Simulation summary

| crystal | space group | system | functional | remark | log10 of the equilibrium association constant K = [XY]/([X][Y]) in dilute solution at 100 °C (pair and free-solute concentrations per host atom) | log10 of the equilibrium association constant K = [XY]/([X][Y]) in dilute solution at 400 °C (pair and free-solute concentrations per host atom) |
|---|---|---|---|---|---|---|
| W | Im-3m | O_i–O_i defect pair, supercell with 108 lattice sites | PBEsol on rescaled r2SCAN geometries | not checked against measurements; the interaction reaches far, so further shells and periodic images may matter; only an order of magnitude, with no vibrational entropy | 16.7 | 9.2 |